DFT results

Within RPBE ΔSCF on r2SCAN+rVV10 geometries, a surface W atom (bonded to 10 W, and to Ga and C of the adsorbate; 0.1 Å above the adsorbate-free surface's top heavy atom) beside the adsorbed product of the step GaMe3 → GaMe2* + Me* on bare W(110) (coverage 0.88 per nm²) (remark: its lab check passed, but had no case like this; the product may have lower forms) is found to have a W 4f7/2 core-level binding energy relative to EF (calibrated against one experimental peak) of 31.33 eV and a W 4f7/2 core-level shift with respect to the substrate line of -0.07 eV.